Calculated properties

crystal & symmetry & system & method & remark & result \\
\hline
(10-12) NbSi2 surface & P6422 & outer planes as cut: NbSi/Si/Si/Si at depths of 0.0/0.4/0.8/0.9 Å & optB88-vdW//rev-vdW-DF2 & not checked against measurements; the surface reconstructs far from this termination & γ_surf (at mid-range chemical potentials) 2.31 J/m² \\
fluorinated In2O3(111) surface of the bixbyite phase at a F coverage of 3.4 nm⁻² & - & reaction InCl* + 2 F* → In vacancy + InF2Cl(g) at a top In atom (originally bonded to 3 O and 3 F), 1.78 nm² cell & HSE06-D3(BJ)//r²SCAN+rVV10 & not checked against measurements & energy change on desorption of the etch product 6.02 eV \\
amorphous SiO2 with 4.1 Si-CH3 per nm² & - & etch step (*O)2Si(CH3)2 + HF(g) + HF(g) → (*O)2SiF(CH3) + CH4(g) + HF(g) (HF replacing CH3, with a second HF as the proton's relay), at the Si that starts bonded to O at 1.64, O at 1.65, C at 1.84 and C at 1.85 Å, whose 1.85 Å bond breaks, 1.45 nm² cell & transition-state theory on RPBE//r²SCAN+rVV10 & r2SCAN+rVV10 missed its lab check on barriers; may include the release of crowding strain; one patch of a glass that a learned potential made; one site of one small amorphous model & common logarithm of the rate coefficient in s⁻¹ for crossing the barrier from the adsorbed state at 25 °C -24.4; common logarithm of the rate coefficient in s⁻¹ for crossing the barrier from the adsorbed state at 250 °C -8.9; common logarithm of the rate coefficient in s⁻¹ for crossing the barrier from the adsorbed state at 600 °C -0.8 \\
a-HfO2 with a surface OH coverage of 6.7 per nm² & - & reaction [C4H10O3P]H* + HfCl4 → [C4H10O3P]HfCl3* + HCl at a full inhibitor layer of butylphosphonic acid (bound by BuPO3H2 + OH* → PC4H10O3* + H2O; 3.3 per nm²), 1.19 nm² cell & r²SCAN+rVV10 & not checked against measurements; one patch of a glass that a learned potential made & final-state energy with products adsorbed, relative to reactants at infinite separation -0.77 eV \\
B in place of one Mo atom 0.7 Å below the stepped Mo(321) surface & - & - & r²SCAN+rVV10 on rescaled rev-vdW-DF2 geometries & the same calculation in rev-vdW-DF2 missed its lab check on pure metals & substitutional impurity formation energy (μ_B set by gaseous BH3 minus 3/2 H2, μ_Mo by bulk solid Mo) -0.40 eV; impurity segregation energy, E(this site) − E(same site type 4.0 Å deep) -1.54 eV \\
gaseous FeCp(SiH3)(CO) & - & name: carbonyl(cyclopentadienyl)(silyl)iron & B2GP-PLYP-D3(BJ)//ωB97X-D3(BJ) & not checked against measurements; spin-contaminated & E(neutral) − E(anion) with both at the neutral equilibrium geometry 0.66 eV; adiabatic electron affinity 1.20 eV; anion vertical electron detachment energy (VEDE) 1.29 eV \\
wurtzite AlN with La on 16.7% of the cation sites & - & (0001) film at +1% biaxial strain, one quasi-random Al40La8N48 cell, lowest unconstrained path found for polarization reversal in 48 formula units & r2SCAN & not checked against measurements & polarisation switching barrier 42.8 meV per formula unit \\
Sr-doped monoclinic Hf0.5Zr0.5O2 (P21/c) with Sr on 3.12% of cation sites and charge-compensating vacancies on 1.56% of O sites & - & clamped to the polar phase's (001) plane at -1% biaxial strain, in its own lowest orientation, one quasi-random Zr16Hf15SrO63 cell & r²SCAN+rVV10 & - & ECN of O 3.4; mean bond distance of O to its bonded neighbours 2.124 Å \\